{"formula": "P in Si(001) under +4% strain exposed to As at Δμ_As = 0 eV", "xc": "LDA", "excess surface free energy per unit area [J/m2]": 0.554, "clearing chemical potential [eV]": -0.849, "mean surface stress [N/m]": 1.96, "absolute chemical potential offset from the nearest phase boundary [eV]": 0.74, "segregation energy E_seg [eV]": 0.0676}